Computed values

Zr3NbC4 (space group R-3m), +1.2% uniaxial strain along [1-100]
functional: vdW-DF-cx
DOS near E$_{F}$ (about ±0.2 eV): 0.274 states/eV per atom

Sc$_{2}$GeTe$_{4}$ (space group R3m, #160)
functional: DFT (LDA)
DOS near E$_{F}$ (about ±0.2 eV): 0.228 states/eV per atom

AlCu$_{2}$Ag (space group Cmmm, #65)
functional: WC
DOS near E$_{F}$ (about ±0.2 eV): 0.288 states/eV per atom
mean Fermi velocity ⟨v$_{F}$⟩: 9.759 10⁵ m/s

Ni$_{3}$PtGe$_{4}$ (space group Pm, #6)
functional: DFT-PBEsol
DOS near E$_{F}$ (about ±0.2 eV): 0.309 states/eV per atom

NbZrSrBaO$_{6}$ (space group F$\bar{4}$3m, #216), biaxial ε$_{∥}$ = +1.6%, (110) plane
functional: TPSS
DOS near E$_{F}$ (about ±0.2 eV): 0.211 states/eV per atom

TiZrHfN$_{3}$ (space group P3m1, #156)
functional: RPBE
DOS near E$_{F}$ (about ±0.2 eV): 0.345 states/eV per atom

Cu$_{5}$Ag$_{2}$Co (space group P3m1, #156), uniaxially strained by -2.25% along [1$\bar{1}$00]
functional: DFT (LDA)
DOS near E$_{F}$ (about ±0.2 eV): 0.542 states/eV per atom
spin polarization near the Fermi level: -41.57 %
maximum local spin moment: 1.752 μ_B

B2 HfRu (space group Pm-3m)
functional: DFT-PBE
DOS near E$_{F}$ (about ±0.2 eV): 0.230 states/eV per atom
mean Fermi velocity ⟨v$_{F}$⟩: 6.858 10⁵ m/s
orientationally averaged unscreened plasma frequency: 4.081 eV
⟨ρλ⟩ (orientational average): 23.77 10⁻¹⁶ Ω m²